Computed values

Formula & Space group & System & Functional & Result \\
\hline
Ca$_{4}$AsPO & I4mm, tetragonal & Se replacing As (Se$_{As}$) & r2SCAN with HSE06 band edges & donor level (1+/0) above E$_{v}$ 2.02 eV; donor ionization energy (1+/0) 0.01 eV \\
Ruddlesden-Popper Sr$_{2}$TiO$_{4}$ & I4/mmm, tetragonal & interstitial O (O$_{i}$) & HSE06 & donor level (1+/0) above E$_{v}$ 0.78 eV; donor ionization energy (1+/0) 2.74 eV; transition level (0/2-) above E$_{v}$ 2.58 eV; transition level (0/2-) below E$_{c}$ 0.93 eV \\
(210) beta-FeB surface & Pnma, orthorhombic & B-terminated, with Fe beneath & r2SCAN & sphere-integrated magnetic moment of the topmost iron atoms 2.31 Bohr magnetons \\
BaAg$_{6}$F$_{12}$ (barium silver fluoride) & R$\bar{3}$m, rhombohedral & (01$\bar{1}$2) facet, terminated by 2 F (out of AgF$_{2}$), with Ag (out of AgF$_{2}$) and 2 F beneath & r2SCAN & surface relaxation Δz of the outer F atoms (relative to the slab center, outward positive) -0.28 Å \\